First-principles data

DFT-r2SCAN predicts that an In atom (bonded to 5 O and 1 H; to 6 O without the defect; 1.87 Å from the defect) at an O vacancy with one H 4.0 Å away (charge -1; as H on metal; the missing O was bonded to 2 In and 2 Zn; the metals nearest to the vacant site are In at 1.3 Å, In at 1.7 Å, In at 2.8 Å, Zn at 3.8 Å and Ga at 3.8 Å) in amorphous In-Ga-Zn oxide (In:Ga:Zn = 3:1:2) (remark: not checked against measurements; a learned potential made the glass; metals trap two of the electrons, and in HSE06 such forms are almost never as stable as charge +1; without the cell's charged background, about 0.2 eV higher per unit of positive charge; with the core hole its sign may differ) has an In 1s binding energy shift in the initial-state approximation, relative to the In mean in the pristine film of 0.21 eV and an initial-state ΔBE(In 1s) vs. the same atom without the defect of 0.32 eV.

DFT-r2SCAN predicts that an In atom (bonded to 5 O; 3.89 Å from the defect) at an O vacancy (charge 0; the missing O was bonded to 1 In and 2 Ga; nearest metals Ga at 1.7 Å, Ga at 2.0 Å, In at 2.4 Å, In at 2.9 Å and Ga at 3.7 Å) in amorphous InGaO_x (In/Ga = 2/1) (remark: not checked against measurements; a learned potential made the glass; it may ionize in a larger cell; with the core hole its sign may differ) has an In 1s binding energy shift in the initial-state approximation, relative to the In mean in the pristine film of 0.16 eV and an initial-state ΔBE(In 1s) vs. the same atom without the defect of 0.00 eV.

DFT-r2SCAN predicts that an In atom (bonded to 6 O; 3.88 Å from the defect) at interstitial H (charge -1; as a hydroxyl; nearest metals In at 2.6 Å, In at 2.7 Å, In at 2.8 Å, In at 2.8 Å and In at 2.9 Å) in amorphous In2O3 (remark: not checked against measurements; a learned potential made the glass; metals trap two of the electrons, and in HSE06 such forms are almost never as stable as charge +1; includes a lasting rearrangement of the glass; without the cell's charged background, about 0.2 eV higher per unit of positive charge; with the core hole its sign may differ) has an In 1s binding energy shift in the initial-state approximation, relative to the In mean in the pristine film of -0.64 eV and an initial-state ΔBE(In 1s) vs. the same atom without the defect of -0.09 eV.

DFT-r2SCAN predicts that an In atom (bonded to 4 O and 1 H; to 4 O without the defect; 2.02 Å from the defect) at interstitial H (charge -1; as H on metal; nearest metals Ga at 1.6 Å, In at 2.0 Å, In at 3.3 Å, Ga at 3.4 Å and Ga at 3.5 Å) in amorphous InGaO_x (In/Ga = 1/5) (remark: not checked against measurements; a learned potential made the glass; usually not the lowest form at this charge; without the cell's charged background, about 0.2 eV higher per unit of positive charge; with the core hole its sign may differ) has an In 1s binding energy shift in the initial-state approximation, relative to the In mean in the pristine film of 0.09 eV and an initial-state ΔBE(In 1s) vs. the same atom without the defect of -0.12 eV.

DFT-r2SCAN predicts that an In atom (bonded to 5 O and 1 H; to 5 O without the defect; 2.12 Å from the defect) at interstitial H (charge -1; as H on metal; nearest metals In at 1.9 Å, In at 2.1 Å, Ga at 2.3 Å, Ga at 2.6 Å and In at 2.8 Å) in a-InGaZnO (In:Ga:Zn = 10:1:1) (remark: not checked against measurements; a learned potential made the glass; usually not the lowest form at this charge; without the cell's charged background, about 0.2 eV higher per unit of positive charge; with the core hole its sign may differ) has an In 1s binding energy shift in the initial-state approximation, relative to the In mean in the pristine film of 0.21 eV and an initial-state ΔBE(In 1s) vs. the same atom without the defect of 0.18 eV.

DFT-r2SCAN gives an In atom (neighbours O at 2.09, 2.15, 2.18, 2.23 and 2.55 Å; H at 1.82 Å; nearest metal Zn at 2.80 Å; 1.82 Å from the defect) at an O vacancy with one H 3.4 Å away (charge -1; as H on metal; the missing O was bonded to 3 In and 1 Zn; the metals nearest to the vacant site are Zn at 1.6 Å, In at 1.9 Å, In at 1.9 Å, In at 2.8 Å and In at 3.4 Å) in amorphous InZnO_x (In/Zn = 1/1) (remark: not checked against measurements; a learned potential made the glass; it may ionize in a larger cell; metals trap two of the electrons, and in HSE06 such forms are almost never as stable as charge +1; without the cell's charged background, about 0.2 eV higher per unit of positive charge; with the core hole its sign may differ) an In 1s binding energy shift in the initial-state approximation, relative to the In mean in the pristine film of 0.10 eV and an initial-state ΔBE(In 1s) vs. the same atom without the defect of 0.12 eV.

DFT-r2SCAN predicts that an In atom (bonded to 6 O; 3.58 Å from the defect) at interstitial H (charge +1; as a hydroxyl; nearest metals Ga at 2.4 Å, Ga at 2.5 Å, Ga at 3.2 Å, Ga at 3.2 Å and In at 3.5 Å) in a-InGaZnO (In:Ga:Zn = 2:3:1) (remark: not checked against measurements; a learned potential made the glass; includes a lasting rearrangement of the glass; without the cell's charged background, about 0.2 eV higher per unit of positive charge; with the core hole its sign may differ) has an In 1s binding energy shift in the initial-state approximation, relative to the In mean in the pristine film of 0.10 eV and an initial-state ΔBE(In 1s) vs. the same atom without the defect of 0.05 eV.

DFT-r2SCAN predicts that an In atom (bonded to 5 O; 3.05 Å from the defect) at interstitial H (charge -1; as H on metal; nearest metals Zn at 1.9 Å, In at 1.9 Å, In at 2.1 Å, In at 3.1 Å and In at 3.2 Å) in a-InGaZnO (In:Ga:Zn = 3:1:1) (remark: not checked against measurements; a learned potential made the glass; usually not the lowest form at this charge; includes a lasting rearrangement of the glass; without the cell's charged background, about 0.2 eV higher per unit of positive charge; with the core hole its sign may differ) has an In 1s binding energy shift in the initial-state approximation, relative to the In mean in the pristine film of 0.03 eV and an initial-state ΔBE(In 1s) vs. the same atom without the defect of -0.18 eV.

DFT-r2SCAN predicts that an In atom (bonded to 5 O; to 6 O without the defect; 2.52 Å from the defect) at an O vacancy (charge +2; the missing O was bonded to 2 In and 1 Ga; nearest metals In at 2.5 Å, Ga at 2.6 Å, In at 2.6 Å, In at 3.2 Å and In at 3.5 Å) in a-InGaZnO (In:Ga:Zn = 4:1:1) (remark: not checked against measurements; a learned potential made the glass; without the cell's charged background, about 0.2 eV higher per unit of positive charge; with the core hole its sign may differ) has an In 1s binding energy shift in the initial-state approximation, relative to the In mean in the pristine film of 0.30 eV and an initial-state ΔBE(In 1s) vs. the same atom without the defect of 0.45 eV.

DFT-r2SCAN gives an In atom (with a share of the trapped electrons; neighbours O at 2.16, 2.26, 2.26 and 2.37 Å; H at 2.21 Å; nearest metal In at 2.77 Å; 1.86 Å from the defect) at an O vacancy holding one H (charge -1; as H on metal; the missing O was bonded to 4 In; nearest metals In at 1.9 Å, In at 2.0 Å, In at 2.3 Å, In at 2.9 Å and Zn at 3.7 Å) in amorphous InZnO_x (In/Zn = 5/1) (remark: not checked against measurements; a learned potential made the glass; it may ionize in a larger cell; metals trap two of the electrons, and in HSE06 such forms are almost never as stable as charge +1; without the cell's charged background, about 0.2 eV higher per unit of positive charge; with the core hole its sign may differ) an In 1s binding energy shift in the initial-state approximation, relative to the In mean in the pristine film of 0.53 eV and an initial-state ΔBE(In 1s) vs. the same atom without the defect of 0.17 eV.

DFT-r2SCAN gives an In atom (bonded to 5 O and 1 H; to 5 O without the defect; 2.02 Å from the defect) at an O vacancy with one H 2.4 Å away (charge -1; as H on metal; the missing O was bonded to 1 In and 2 Ga; the metals nearest to the vacant site are Ga at 1.3 Å, In at 1.9 Å, Ga at 2.2 Å, Ga at 3.6 Å and In at 3.6 Å) in amorphous InGaO_x (In/Ga = 1/1) (remark: not checked against measurements; a learned potential made the glass; metals trap two of the electrons, and in HSE06 such forms are almost never as stable as charge +1; without the cell's charged background, about 0.2 eV higher per unit of positive charge; with the core hole its sign may differ) an In 1s binding energy shift in the initial-state approximation, relative to the In mean in the pristine film of 0.18 eV and an initial-state ΔBE(In 1s) vs. the same atom without the defect of -0.09 eV.

DFT-r2SCAN gives an In atom (bonded to 6 O; 2.65 Å from the defect) at interstitial H (charge +1; as a hydroxyl; nearest metals Zn at 2.3 Å, Zn at 2.5 Å, In at 2.7 Å, In at 2.7 Å and In at 2.7 Å) in amorphous InZnO_x (In/Zn = 1/2) (remark: not checked against measurements; a learned potential made the glass; without the cell's charged background, about 0.2 eV higher per unit of positive charge; with the core hole its sign may differ) an In 1s binding energy shift in the initial-state approximation, relative to the In mean in the pristine film of 0.00 eV and an initial-state ΔBE(In 1s) vs. the same atom without the defect of 0.19 eV.